DFT results

According to hybrid DFT (HSE06), interstitial carbon near the 4H-SiC(1-100)/SiO2 interface (0.6 Å from interface 2 on the a-SiO2 side, q = +2: 1 O + 1 Si neighbours, q = -2: 3 Si neighbours) (remark: one site in one model; one charge is only metastable; this method missed its lab check; includes rebonding) has an ε_vert(+2 → +1) − E_VBM of 4H-SiC of 2.44 eV, a reorganization energy in the final charge state, q = +2 → +1 of 2.74 eV and a configuration-coordinate difference ΔQ between the +2 and +1 charge states of 7.5 amu^½ Å.